compound & space group & case & theory & remark & result \\
\hline
(100)-oriented BaMnRuP$_2$ surface & I$\bar{4}$m2, no. 119 & film 7.8 angstroms in thickness & WC & - & workfunction 3.46 eV \\
(100)-oriented CoPt$_2$Ni surface & I4/mmm, no. 139 & film 9.4 angstroms in thickness & r2SCAN+rVV10 & - & workfunction 5.16 eV \\
Ac$_2$SiBr$_2$ & P$\bar{3}$m1, no. 164 & - & r2SCAN+D3(BJ)-ATM & - & enthalpy of formation -1.73 eV/atom \\
Mn$_3$Pd$_7$ & C2/m, no. 12 & - & r²SCAN & not the ground state & magnetic moment per atom 1.41 Bohr magnetons per atom \\
ordered Hf$_{0.5}$Zr$_{0.5}$NbSe$_3$Te & Pm, no. 6 & - & r2SCAN+rVV10 & - & D(E) averaged from about 0.4 eV below to about 0.4 eV above E$_F$ 0.480 states/eV per atom; shear modulus (VRH average) 26.14 GPa; Young's modulus (Voigt–Reuss–Hill average) 63.45 GPa; enthalpy of mixing ΔH$_{mix}$ from the Pm end members HfNbSe$_3$Te and ZrNbSe$_3$Te 2.339 meV per atom; ν$_{VRH}$ 0.213 \\
Zr$_2$TiSn & P4/mmm, no. 123 & point defect Ti$_\text{Sn}^{0}$, 32-atom host supercell, chemical potentials taken from the elemental phases & PET-OMAD-S (machine-learned potential) & - & E$_f$ 1.85 eV \\
(001)-oriented Li$_3$Ba$_2$NbN$_4$ surface & C2/c, no. 15 & film 14.3 angstroms in thickness & HSE06 & - & ionization potential 3.45 eV \\
ordered Ta$_{0.75}$Nb$_{0.25}$P & Imm2, no. 44 & point defect V$_\text{P}^{0}$ (next to 1 Nb and 5 Ta), 32-atom simulation cell & HSE06 & - & D(E) averaged from about 0.4 eV below to about 0.4 eV above E$_F$ 0.218 states/eV per atom \\